Computed values

corundum (Al₂O₃), La-for-Al substitution next to a Cl-for-O substitution (LaAl–ClO), charge 0, spin 1/2, about C1 symmetry, nucleus: O with 3 Al at 1.82 to 1.86 Å and 1 La at 2.17 Å, 2.17 Å from the atom with the most spin / r2SCAN on HSE06 geometries (remark: this charge is never the stable one; in a test radical the isotropic part was over 25% off the all-electron value) / isotropic hyperfine parameter a for ¹⁷O: -74.3 MHz / ¹⁷O anisotropic HFCC A_aniso (A∥ = A_iso + 2A_aniso): -5.30 MHz